Computed values

With r2SCAN with spin–orbit coupling + Boltzmann transport with a constant relaxation time, we obtain for LuCd3 (Cmcm) (r2SCAN structure, axes c < a < b) (remark: the same calculation in r2SCAN missed its lab check on Hall coefficients for a constant mean free path; the mean Hall coefficient's sign depends on the scattering that is assumed) an ordinary weak-field Hall coefficient at 295 K (negative if electron-like) (field along a) of -1.16 ×10⁻¹⁰ m³/C, an ordinary weak-field Hall coefficient at 295 K (negative if electron-like) (field along b) of -0.557 ×10⁻¹⁰ m³/C, an ordinary weak-field Hall coefficient at 295 K (negative if electron-like) (field along c) of -0.191 ×10⁻¹⁰ m³/C and an ordinary weak-field Hall coefficient at 295 K (negative if electron-like) (averaged over directions) of -0.637 ×10⁻¹⁰ m³/C.